We ran r2SCAN on Ni<sub>7</sub>GaAs<sub>2</sub> in I4/mmm, no. 139 and found that its bulk modulus K is 181 GPa. When Mn<sub>2</sub>S<sub>3</sub> in R-3, no. 148 is calculated with r2SCAN, the bulk modulus K is 50 GPa. We ran r2SCAN on TaPt in Pmma and found that its bulk modulus K is 263 GPa. We ran r2SCAN on Ca<sub>2</sub>MgIn<sub>6</sub> in P-3m1, no. 164 and found that its bulk modulus K is 44 GPa. When VMnFe<sub>4</sub>Si<sub>2</sub> in R-3m, no. 166 is calculated with r2SCAN, the bulk modulus K is 243 GPa. We ran r²SCAN+rVV10 on C<sub>6</sub>H<sub>11</sub>N<sub>7</sub>O<sub>4</sub> in P-1, no. 2 and found that its bulk modulus K is 27 GPa. We ran r2SCAN on Ni<sub>2</sub>RhZn<sub>3</sub> in Cmmm, no. 65 and found that its bulk modulus K is 178 GPa. We ran r2SCAN on MnPt<sub>12</sub>In<sub>3</sub> in P4/mmm, no. 123 and found that its bulk modulus K is 220 GPa.